Computed values

[r2SCAN+rVV10] hydroxylated (101) surface of α-cristobalite SiO₂, 4.9 OH nm⁻², all single silanols, reaction O-Sb(OEt)2* → O-Sb(OH)(OEt)* + CH2=CH2 (alkene elimination; following O-H* + Sb(OEt)3 → O-Sb(OEt)2* + EtOH; the grafted Sb is bonded to one O of the surface), 1.63 nm² surface cell: length of the shorter of the two newly formed O–H bonds in the product = 0.96 Å, longer of the two new O-H bond distances in the product = 0.97 Å
[r2SCAN meta-GGA] ZnInGaO4 in R3m, V on Zn's site, ordered model, charge +1, 2 unpaired electrons: V-O bond length (3 nearest O atoms) = 1.93 Å, longitudinal force constant ΦL(V–O) for the 3 O atoms nearest to V = 10.0 eV/Å², 4th shortest V–O interatomic distance = 1.99 Å, bond-stretching force constant k between V and its 4th closest O atom = 5.5 eV/Å², 5th shortest V–O interatomic distance = 2.21 Å, bond-stretching force constant k between V and its 5th closest O atom = 0.8 eV/Å²